First-principles data

When a neutral In interstitial in InCoSb (F-43m) (24-atom cell, from the pure elements) is calculated with rev-vdW-DF2 (remark: doubtful: it includes the strain energy of another functional's geometry), the defect formation energy is 2.87 eV.
When a slab model of the (0001) surface of Au8AgZn6 (about 11 Å thick (on the ordered crystal's own axes), with Ni for the outermost Au) is calculated with DFT-PBEsol, the mean distance to the nearest neighbour is 2.464 Å, the height between the outermost atoms is 7.991 Å and the distance from a replaced site to the nearest atom of the rest of the film is 2.358 Å.